First-principles data

Calculations on a Zn atom (with a share of the trapped electrons; neighbours O at 1.97 and 2.07 Å; H at 1.93 Å; nearest metal In at 2.64 Å; 1.93 Å from the defect) at an O vacancy holding one H (charge -1; as H on metal; the missing O was bonded to 1 Ga and 2 Zn; nearest metals Ga at 1.8 Å, Zn at 2.1 Å, Zn at 2.6 Å, In at 2.9 Å and Ga at 3.1 Å) in amorphous InGaZnO4 of low density (5.53 g/cm³) with HSE06 ΔSCF on r²SCAN geometries (remark: not checked against measurements; a learned potential made the glass; the structure isn't a minimum in HSE06; it may ionize in a larger cell; metals trap two of the electrons, and in HSE06 such forms are almost never as stable as charge +1; includes a lasting rearrangement of the glass; without the cell's charged background, about 0.2 eV higher per unit of positive charge) yield a core-electron binding energy shift ΔCEBE of Zn 2p from the Zn mean in the defect-free film of 0.11 eV.
Calculations on the band of the antisymmetric C-H stretch of CH3 bonded to Si (4 modes per cell) at the reacting site after the step O-H* + SiMe3Cl → O-SiMe2Cl* + CH4 on (101)-oriented alpha-cristobalite SiO2 with 4.9 Q3 Si-OH surface sites per nm² (cell covering 1.6 square nanometres) with r²SCAN+rVV10 (remark: such values missed their lab check in r2SCAN+rVV10; the product may have lower forms) yield an intensity-weighted band center in the harmonic approximation of 3110 cm^-1, a Morse-corrected vibrational frequency of 2984 cm^-1 and a harmonic frequency ω of the deuterated analog (D for H) of 2301 cm^-1.